| compound | symmetry | case | theory | harmonic wavenumber for a supercell of 64 lattice sites with single-k-point sampling [1/cm] |
|---|---|---|---|---|
| diamond cubic Si | Fd-3m | interstitial C next to interstitial F, charge 0, Cs symmetry, local vibrational mode: the highest of 3 | HSE06 at r2SCAN's lattice | 901 |